[r2SCAN meta-GGA] HfMn4Ni15 (P4/mmm): average QTAIM atomic volume of Hf = 11.7 Å³, average QTAIM atomic volume of Mn = 10.1 Å³, average QTAIM atomic volume of Ni = 11.8 Å³
[r2SCAN meta-GGA] V₃InC₂ (No. 194): mean atomic volume = 11.8 Å^3/atom
[r2SCAN meta-GGA] Mg₈PtBi₂ (No. 12): average QTAIM atomic volume of Mg = 12.2 Å³, average QTAIM atomic volume of Pt = 59.9 Å³, average QTAIM atomic volume of Bi = 55.3 Å³
[r2SCAN meta-GGA] LiBiMgF₆ (No. 163): E_g (r2SCAN, no SOC) = 5.72 eV